Simulation summary

When an O vacancy with 2 N in place of 2 O beside it near the interface of amorphous Al2O3 on ZnO(11-20) (0.5 Å into the amorphous Al2O3 from interface 1) is calculated with HSE06 (remark: one site in one model; a lower structure may be missing; not checked against measurements), the passivation energy relative to molecular N₂ and O₂, EF at ZnO mid-gap, negative when exothermic is 8.92 eV.